{"compound": "(101̄4)-oriented MgCl₂ surface", "system": "ligand transfer Cl* + Zn(C2H5)2 → C2H5* + ZnCl(C2H5), which hands C2H5 to a top Mg atom (originally bonded to 5 Cl), 1.56 nm^2 surface supercell", "method": "r2SCAN+rVV10", "remark": "this method missed its lab check on barriers; a lower path may exist; the product has a lower form; the saddle may be that of another motion", "maximum energy climb along the path through desorption, from any state to a later one [eV]": 2.17}
{"compound": "polar orthorhombic (Pca21) HfO2 with Y on 3.12% of the cation sites and P on 3.12% of the cation sites", "system": "stress-free, one quasi-random Hf30YPO64 cell, single domain, axis 1 the long one and 3 along the polarization as counted from fluorite", "method": "LDA", "remark": "not checked against measurements", "elastic stiffness coefficient c44 (Voigt notation) [GPa]": 89, "elastic stiffness coefficient c55 (Voigt notation) [GPa]": 89, "elastic stiffness coefficient c66 (Voigt notation) [GPa]": 127}
{"compound": "gaseous Cr(PF3)", "system": "name: (trifluorophosphine)chromium", "method": "binary-encounter-Bethe (BEB) theory on G0W0 levels//ωB97X-D3(BJ)", "remark": "not checked against measurements", "peak total electron-impact ionisation cross-section [Å²]": 11.3, "incident electron energy at maximum ionization cross section [eV]": 91}
{"compound": "Sr,Nb-codoped polar orthorhombic Hf₀.₅Zr₀.₅O₂ (Pca2₁) with 6.25% Sr and 12.5% Nb on the cation sites", "system": "unstressed, one Hf₁₃Zr₁₃Nb₄Sr₂O₆₄ special quasi-random structure, single-domain, long axis labelled 1, positive 3 along the polarization relative to the fluorite parent phase", "method": "r2SCAN", "remark": "not checked against measurements", "elastic stiffness coefficient c44 (Voigt notation) [GPa]": 76, "elastic stiffness coefficient c55 (Voigt notation) [GPa]": 65, "elastic stiffness coefficient c66 (Voigt notation) [GPa]": 100}
{"compound": "the reaction Rh(CH2CHCHCH2)(Cp)* → Rh(Cp)* + CH2CHCHCH2* on Rh(111)", "method": "harmonic transition-state theory on optB88-vdW//rev-vdW-DF2", "remark": "the same calculation in rev-vdW-DF2 missed its lab check on barriers; an adsorbate's ring lies on the surface, and has nearly left its metal; DFT didn't follow the whole path", "log10(k1/s⁻¹), forward step, T = 200 °C": 7.2, "log10(k1/s⁻¹), forward step, T = 300 °C": 8.2, "log10(k1/s⁻¹), forward step, T = 400 °C": 8.9}
{"compound": "clean amorphous Al₂O₃ surface", "system": "Cl atom (in Cl3Zr; bonded to Zr, and to Al of the surface) of reacted ZrCl4 (split into Cl3Zr (on Al and O) and Cl (on Al)), areal coverage of 0.90 per square nanometer", "method": "r2SCAN+rVV10", "remark": "one small patch, and a learned potential made the glass; other products may be lower", "interatomic distance between bonded Cl and Zr atoms [Å]": 2.54, "adsorbate–substrate bond distance d(Cl–Al) [Å]": 2.30, "perpendicular height above the outermost heavy atom of the adsorbate-free substrate [Å]": 1.9}
{"compound": "bare GaN(10-10)", "system": "etch step CF3I(g) → CF3 (on 1 Ga) + I (on 1 Ga), where the CF3 is held only through its F, with no bond from its C to the surface (CF3I breaking its C-I bond), 0.99 nm² cell", "method": "RPBE//r2SCAN+rVV10", "remark": "not checked against measurements", "reactant adsorption energy (negative if bound) [eV]": -0.30}
{"compound": "amorphous indium gallium oxide with an atomic In:Ga ratio of 2:1", "system": "O atom (bonded to 2 In and 2 Ga; 3.35 Å from the defect) at an O vacancy holding one H (charge +1; as H on metal; the missing O was bonded to 4 In; nearest metals In at 2.2 Å, In at 2.2 Å, In at 2.4 Å, In at 2.6 Å and In at 3.6 Å)", "method": "LAK on r2SCAN geometries", "remark": "such values missed their lab check; a learned potential made the glass; the sign means little, as η is near 1", "electric quadrupole coupling constant C_Q of the O-17 nucleus [MHz]": 2.94}
{"compound": "amorphous-phase InGaZnO₄", "system": "In atom (with a share of the trapped electrons; neighbours O at 2.13, 2.26, 2.32, 2.33 and 2.60 Å; nearest metal In at 2.93 Å; 2.01 Å from the defect) at an O vacancy with one H 4.2 Å away (charge -1; as H on metal; the missing O was bonded to 2 In, 1 Ga and 1 Zn; the metals nearest to the vacant site are In at 1.6 Å, In at 2.0 Å, Zn at 2.2 Å, Ga at 3.3 Å and Ga at 3.4 Å)", "method": "HSE06 ΔSCF on r2SCAN geometries", "remark": "not checked against measurements; a learned potential made the glass; metals trap two of the electrons, and in HSE06 such forms are almost never as stable as charge +1; without the cell's charged background, about 0.2 eV higher per unit of positive charge", "In 3d BE shift vs. mean In BE of the defect-free film [eV]": -0.65}
{"compound": "formation of Hf(CH₃O)₃(HCHO) and HF from Hf(CH₃O)₄ and a free F atom via gas-phase abstraction", "method": "r2SCAN-D4//ωB97X-D3(BJ)", "remark": "the same calculation in ωB97M-V missed its lab check on activation energies; the saddle lies below the separated products", "enthalpic barrier at 298 K from infinitely separated reactants along the doublet reaction path [kJ mol⁻¹]": -214.6}
{"compound": "the second transition state in the aqueous cleavage of the Ga-O bond of GaCl2(H2O)-OGa(OH)2(H2O) (a cluster model of Ga2O3) by F⁻", "system": "3 further explicit waters, etchant at 1 mol/L, a path on which the metal first binds the new group; at this point: Ga-O breaks", "method": "ωB97M-V/SMD//B3LYP-D4", "Ga-O WBO (bond to leaving group)": 0.14, "IAO charge on the central Ga atom [e]": 1.08, "IAO-derived partial atomic charge on the O being displaced [e]": -0.83}
{"compound": "otherwise H-covered 4H-SiC(11-20)", "system": "those unreacted Si-H bonds that were held in place (4 per cell) around the step SiH4(g) → SiH3* + H* (at two bonded surface atoms (bare Si and bare C)), 1.1 nm² cell", "method": "finite-field PBEsol", "remark": "not checked against measurements; the product may have lower forms; each bond is taken as a local mode", "summed IR stretch intensity (after the step, E ⊥ surface) [km/mol]": 72}
{"compound": "ZnMgSe₂", "space_group": "P4̄m2, tetragonal", "system": "Ge substitutional on Se, ordered phase of the alloy", "method": "r2SCAN+rVV10 with HSE06 band edges", "remark": "the host's gap may be too narrow", "trap level Et − Ev (2+/1+) [eV]": 0.65, "trap depth Ec − Et (2+/1+) [eV]": 2.29, "trap level Et − Ev (1+/0) [eV]": 0.92, "trap depth Ec − Et (1+/0) [eV]": 2.02, "trap level Et − Ev (0/1−) [eV]": 1.87, "trap depth Ec − Et (0/1−) [eV]": 1.07}
{"compound": "clean amorphous HfO₂ surface", "system": "surface Hf atom (bonded to 5 O, and to S of the adsorbate; 1.7 Å below the adsorbate-free surface's top heavy atom) beside reacted H2S (split into SH (on Hf) and H (on O)), areal coverage of 0.84 per square nanometer", "method": "r2SCAN on r2SCAN+rVV10 geometries", "remark": "one small patch, and a learned potential made the glass; other products may be lower", "ground-state QTAIM charge of Hf [e]": 2.55, "Bader charge of Hf with the core hole (hole charge included) [e]": 2.61}
{"compound": "bixbyite In₂O₃", "space_group": "Ia3̄, cubic", "system": "Os substitutional on In, In site type: 6 × O at mean 2.18 Å, spin polarization 2 μB at q = +3 and 3 μB at q = +2, metastable minimum used for q = +3", "method": "HSE06", "remark": "such energies were too low in their lab check", "vertical transition energy for radiative electron capture, initial charge state +3 [eV]": 1.40}
{"compound": "heavily bromine-doped ZnTe (F-43m, 1.1×10²¹ dopant atoms/cm³ on 6.25% of the tellurium sites)", "system": "periodically repeated neutral impurity, at the pure host's r2SCAN+rVV10 lattice constants, SOC not included", "method": "TASK on r2SCAN geometries", "remark": "not checked against measurements", "energy shift of the top of the valence band on doping, with the cores of the host atoms lined up [eV]": -0.134, "spectral weight PKm(k) of the valence band edge state [%]": 93, "Br contribution to the valence band maximum [%]": 1.1, "change in CBM energy due to doping, with the host atom cores as reference [eV]": -0.301, "unfolded spectral weight of the conduction band minimum [%]": 89, "Br contribution to the conduction band minimum [%]": 3.6}
{"compound": "the aqueous cleavage of the Si-O bond of Si(OSiH3)(OH)F-OSiH3 (a cluster model of SiO2) by OH⁻ with N(CH3)4⁺", "system": "3 further explicit waters, etchant at 1 mol/L, its parts already together, associative path", "method": "PBE0-D3(BJ)/SMD//B3LYP-D4", "remark": "this method missed its lab check; the change with temperature is unreliable", "log10 k (Eyring, per bond, k in s⁻¹, 80 °C, 1 M preassociated etchant)": 3.4}
{"compound": "third intermediate in the aqueous cleavage of the Si-N bond of Si(NH2)3-NH2 (a cluster model of silicon nitride) by HF2⁻ with NH4⁺", "system": "3 further explicit waters, etchant at 1 mol/L, its parts already together, associative path; at this point: adduct", "method": "ωB97M-V/SMD//B3LYP-D4", "Si-N WBO (bond to leaving group)": 0.44, "IAO charge on the central Si atom [e]": 1.79, "IAO-derived partial atomic charge on the N being displaced [e]": -0.79, "Wiberg bond order (WBO) of the new silicon–fluorine bond": 0.49}
{"compound": "amorphous Ga-Zn oxide (Ga:Zn = 1:1)", "system": "O atom (bonded to 2 Ga and 2 Zn; 2.60 Å from the defect) at an O vacancy (charge +2; the missing O was bonded to 2 Ga and 2 Zn; nearest metals Ga at 2.2 Å, Zn at 2.4 Å, Zn at 2.5 Å, Ga at 2.6 Å and Ga at 3.2 Å)", "method": "HSE06 on r2SCAN geometries", "remark": "such values missed their lab check; a learned potential made the glass", "electric quadrupole coupling constant C_Q of the O-17 nucleus [MHz]": 2.87}
{"compound": "VN", "space_group": "P6̄m2, hexagonal", "system": "vacancy-assisted Re migration, replacing vanadium, with a vanadium-site vacancy as its partner", "method": "optB86b-vdW on r2SCAN geometries", "remark": "not checked against measurements; activation energies built on it missed their lab check", "activation energy for migration in the [001] direction [eV]": 2.98, "upper-bound activation energy for migration in three dimensions [eV]": 4.35, "peak energy of the highest impurity–vacancy exchange step, measured from the most strongly bound impurity–vacancy pair [eV]": 2.98}
{"compound": "zinc-blende GaAs", "system": "B substitutional on Ga next to a H interstitial defect, charge +1, Cs symmetry, local vibrational mode: the 3rd highest of 6", "method": "r2SCAN", "remark": "the structure may be metastable in r2SCAN", "vibrational frequency in the harmonic approximation [cm-1]": 522, "vibrational wavenumber in the harmonic approximation using a cell with 64 sites and a single k point [cm-1]": 512, "harmonic local-mode frequency with boron-10 substituted for the defect's boron-11 atom [cm-1]": 546}
{"compound": "bare Au(111)", "system": "ordered monolayer of the amine C8H19N (R-NH2 → RNH2*, R = octyl), 3.92 molecules per nm², 2 per cell", "method": "rev-vdW-DF2", "remark": "not checked against measurements; without the herringbone reconstruction; not every molecule is bonded to the surface", "average reaction energy per adsorbate (uncoated surface and gas as reference, negative = favourable) [eV]": -1.18, "areal reaction energy ΔE/A (uncoated surface and gas as reference, ΔE < 0 favorable) [eV/nm²]": -4.6}
{"compound": "N on O's site near the interface of SiO2 on the polar faces of GaN", "system": "0.7 Å into the amorphous SiO2 from interface 1, the Ga face, (0001), of GaN against SiO2, at a site bonded to 2 Ga + 1 Si", "method": "HISS", "remark": "one site in one model; shallow levels aren't counted", "equilibrium trap charge state with the Fermi level at Ev of GaN [e]": 1, "stable charge state at the CBM of GaN [e]": -1}
{"compound": "interstitial O atom near the interface of a HfSiO₄ layer on Si(001)", "system": "7.1 Å into the amorphous HfSiO4 from interface 2, the lower (001) face of Si against HfSiO4, bonded to 1 Hf + 1 O at charge 0, bonded to 1 Hf + 1 Si at charge -2", "method": "HISS", "remark": "one site in one model; shallow levels aren't counted", "charge state stable for all Fermi levels in the Si band gap [e]": -2}
{"compound": "monoclinic ZrO2", "space_group": "P21/c", "system": "La on Zr's site next to Sc on Zr's site, charge -1, spin 1/2, about C1 symmetry, nucleus: Sc with 7 O at 2.03 to 2.66 Å, part of the defect, 2.04 Å from the atom with the most spin", "method": "PBEsol on HSE06 geometries", "remark": "not checked against measurements; this charge is never the stable one", "e²qQ/h of ⁴⁵Sc [MHz]": 12.6}
{"compound": "AlH3(N(CH3)3) adsorbed on Al-terminated RuAl(100) precovered with 1.9 dmbd per nm²", "system": "1.61 nm² cell, dmbd: 2,3-dimethylbutadiene", "method": "optB88-vdW//rev-vdW-DF2", "remark": "the same calculation in rev-vdW-DF2 missed its lab check on clean surfaces; the clean surface's cell may differ in width", "shift in adsorption energy vs. the clean surface (positive if weaker) [eV]": -0.05}
{"compound": "the reaction cyclo[CH2CH2CH2CH2CHCH]* → cyclo[CH2CH2CH2CHCHCH]* + H* on Si-terminated hexagonal MoSi2(10-11)", "method": "optB88-vdW//rev-vdW-DF2", "remark": "not checked against measurements", "reaction energy for separately adsorbed reactants and products [eV]": 0.48}
{"compound": "gaseous GeBr2", "system": "name: dibromogermylene", "method": "G0W0@ωB97X-D3(BJ)//ωB97X-D3(BJ)", "negative of the energy of occupied level 7 relative to vacuum, counted from the highest, degenerate levels grouped [eV]": 16.9}
{"compound": "intermediate of the gas-phase ligand exchange Hf(N(CH3)2)4 + SiH2Cl2 → Hf(N(CH3)2)3Cl + SiH2ClN(CH3)2", "system": "singlet state, old and new bonds both present", "method": "ωB97X-D3(BJ)", "r_Hf–N (bond cleaved in the reaction) [Å]": 2.24, "Hf-N Mayer bond order (bond broken by the reaction)": 0.52, "r_Si–Cl (bond cleaved in the reaction) [Å]": 2.17, "Si-Cl Mayer bond order (bond broken by the reaction)": 0.83, "Hf–Cl separation for the bond created by the reaction [Å]": 2.73, "Hf-Cl Mayer bond order (bond formed by the reaction)": 0.38}
{"compound": "cubic Sc₂O₃", "system": "O vacancy, overall spin moment 1 μB when the defect charge is +1, 0 μB when it is 0", "method": "HISS", "remark": "such values missed their lab check", "Franck–Condon shift dFC in charge state +1, from the geometry of charge state 0 [eV]": 0.95, "dimensionless Huang–Rhys coupling constant S for the defect relaxing in charge state +1 from its charge 0 geometry": 17, "effective vibrational energy ħΩ of the charge +1 state along the +1/0 configuration coordinate [meV]": 50, "Franck–Condon shift dFC in charge state 0, from the geometry of charge state +1 [eV]": 0.91, "dimensionless Huang–Rhys coupling constant S for the defect relaxing in charge state 0 from its charge +1 geometry": 16, "effective vibrational energy ħΩ of the charge 0 state along the +1/0 configuration coordinate [meV]": 49}
{"compound": "an intermediate of the gas-phase silylation Pt(acac)2 + SiH2Cl2 → Pt(SiHCl2)(acac) + Hacac", "system": "singlet, whose only reacting bonds are the old Pt-O and the new Pt-Si; Hacac: acetylacetone (enol), acac: acetylacetonate", "method": "ωB97X-D3(BJ)", "molar entropy at 298 K and 1 bar referenced to the isolated reactants [J/(mol K)]": -160.3, "additional inter-reactant Pt–H bond distance [Å]": 1.54, "MBO(Pt–H) for the additional bond between reactants 1 and 2": 0.87, "Hirshfeld charge of the first reactant fragment [e]": 0.14}
{"compound": "the reaction CH2C(CH)CH2* → CH2C(C)CH2* + H* on Al/Cu-terminated η2-CuAl(001) (axes b < c < a)", "method": "r2SCAN+rVV10//rev-vdW-DF2", "remark": "the same calculation in rev-vdW-DF2 missed its lab check", "barrier height from the adsorbed reactant to the transition state [eV]": 1.49}